amorphous multicomponent oxide with In, Ga and Zn cations in a mole ratio of 5:1:3, O atom (bonded to 3 In and 1 Zn at 1.95 to 2.23 Å), defect-free, quenched sample 2 by r²SCAN with semicore states (remark: such values missed their lab check; a learned potential made the glass) -> NQCC C_Q for ¹⁷O 2.02 MHz
Y,Ge-codoped polar orthorhombic (Pca2_1) Hf0.5Zr0.5O2 with Y on 6.25% and Ge on 3.12% of the cation sites and compensating vacancies on 1.56% of the O sites, stress-free, one quasi-random Zr15Hf14Y2GeO63 cell, uniform polarization reversal through the tetragonal structure by r²SCAN (remark: the same calculation in r2SCAN+rVV10 missed its lab check; real films switch at far lower fields) -> forward-switching intrinsic Ec, from the steepest gradient of the energy–polarization path 8.3 MV/cm, intrinsic switching field from the maximum slope of the energy path, backward 6.0 MV/cm
amorphous SiO2 surface bearing 4.1 OH per square nanometer, etch step (*O)SiF3 + MeOH(g) → *OH + SiF3(OCH3)(g) (MeOH breaking the last Si-O back bond; once the site has reacted with 2 HF), at the Si that starts bonded to F at 1.56, F at 1.57, F at 1.57 and O at 1.60 Å, whose 1.60 Å bond breaks, 1.45 nm² cell by HSE06-D3(BJ)//r²SCAN+rVV10 (remark: not checked against measurements; a better way to the gas may need less; one patch of a glass that a learned potential made; one site of one small amorphous model; the surface is metastable, as it has a lower form) -> desorption energy of the gas-phase product 0.66 eV
cobalt (space group P6_3/mmc, no. 194), isolated [2-1-10] wire in vacuum, 0.98 nm in diameter,, 18 atoms per repeat by PBEsol (remark: this method missed its lab check on elements' work functions) -> work function 4.66 eV